DFT (PBEsol) run on NaBaSrO6Cl [F-43m], Mg substituting for Na, 1 in 4 (remark: doubtful) finished: net spin moment of the cell = 0.402 μB, largest spin moment on one atom = 0.020 μB